IrFe₂Si (space group Immm, #71)
functional: r2SCAN
states at the Fermi level: 0.41 per eV per atom